Computed values

r2SCAN+rVV10 gives Na on Pb's site in rock-salt PbSe (Fm-3m) a net atomic charge of Na from Bader analysis, defect charge state -1 of 0.85 e.